DFT results

Formula & Symmetry & Case & Functional & Result \\
\hline
TaVWSi6 & Fmm2, No. 42 & (100) surface plane, film 9.1 angstroms in thickness & r²SCAN & work function 4.12 eV \\
BaAu4In6 & P-6m2, No. 187 & neutral Au antisite on the In site (Au_In) (11-fold site), 33 atoms per supercell & PBEsol & density of states within about 0.4 eV of the Fermi level 0.366 states/eV per atom \\
Ba2CdZnO2S2 & P3m1, No. 156 & (11-20) surface plane, film 6.1 angstroms in thickness & r²SCAN+rVV10 & surface energy 0.68 J/m2 \\
Mn5Co3 & Cmmm, No. 65 & neutral Co vacancy defect (Vac_Co) (next to 4 Co and 8 Mn), 32 atoms per supercell & r²SCAN & density of states within about 0.4 eV of the Fermi level 0.919 states/eV per atom; spin polarisation near the Fermi level -31.03 %; net spin moment of the cell 86.91 μB; largest spin moment on one atom 3.389 μB \\
Pd3Cu7 & C2/m, No. 12 & - & PBEsol & calculated band gap 0.00 eV \\
Ca6RuO8 & I4/mmm, No. 139 & neutral O vacancy defect (Vac_O) (5-fold site), 30 atoms per supercell & BEEF-vdW & net spin moment of the cell 4 μB; largest spin moment on one atom 1.809 μB \\
UNI & P4/nmm, No. 129 & free-standing 2D crystal, N = 2 layers & rVV10 & mean distance to the nearest neighbour 2.670 Å; height between the outermost atoms 15.80 Å; mean spacing of the layers 9.454 Å \\
Mg2Ag2Ga2Se5I & Cc, No. 9 & two widely spaced dopants & HSE06 & calculated widest gap near the Fermi level 1.119 eV; calculated gap between filled and empty levels 0.000 eV \\